DFT results

crystal  space group  theory  remark  result
trigonal CV₂  P-3m1  OFR2  -  density of states within about 0.4 eV of the Fermi level 0.559 states/eV per atom
MgZr4Cu  P4/mmm  DFT-HSE06  -  density of states within about 0.4 eV of the Fermi level 0.552 states/eV per atom
monoclinic WCu₄  C2/m  optB88-vdW  -  density of states within about 0.4 eV of the Fermi level 0.448 states/eV per atom
HfMnGe  P-62m  vdW-DF-cx  -  density of states within about 0.4 eV of the Fermi level 0.674 states/eV per atom; spin polarisation near the Fermi level -6.80 %; largest spin moment on one atom 2.814 μB
cubic Y₂AgAu  Fm-3m  DFT-r2SCAN  -  density of states within about 0.4 eV of the Fermi level 0.613 states/eV per atom
monoclinic In₅N₂PSb₂  Cm  DFT-HSE06  -  density of states within about 0.4 eV of the Fermi level 0.061 states/eV per atom
trigonal TaTiVN₃  P3  MS2  -  density of states within about 0.4 eV of the Fermi level 0.291 states/eV per atom
Sn2WMoTe8  P3m1  DFT (LDA)  -  density of states within about 0.4 eV of the Fermi level 0.374 states/eV per atom
orthorhombic Mo₂Ru₂CoIrSi₆  Fmm2  BEEF-vdW  -  density of states within about 0.4 eV of the Fermi level 0.463 states/eV per atom; energy of mixing from MoRuCoSi3 and MoRuIrSi3 in the Pmm2 structure -1.086 meV/atom
Mo2Ni4Al3Ga3  I4/mmm  DFT (LDA)  -  density of states within about 0.4 eV of the Fermi level 0.515 states/eV per atom
tetragonal AlRu  P4/mmm  r2SCAN+SOC  -  density of states within about 0.4 eV of the Fermi level 0.725 states/eV per atom
triclinic IrSnTe₄  P-1  DFT-HSE06  -  density of states within about 0.4 eV of the Fermi level 0.353 states/eV per atom
Pt4S3Se2Te3  P3m1  optB88-vdW  doubtful  density of states within about 0.4 eV of the Fermi level 0.590 states/eV per atom
cubic RbNbF₃  Pm-3m  r2SCAN+D3(BJ)  doubtful: a missing or small moment may come from starting with too little spin, or none  density of states within about 0.4 eV of the Fermi level 0.952 states/eV per atom
orthorhombic SrPdRuGe₂  F222  DFT-PBEsol  -  density of states within about 0.4 eV of the Fermi level 0.410 states/eV per atom
tetragonal Ce₃Ni₂O₆  I4/mmm  PBEsol+U  -  density of states within about 0.4 eV of the Fermi level 0.231 states/eV per atom; spin polarisation near the Fermi level 97.43 %; largest spin moment on one atom 0.876 μB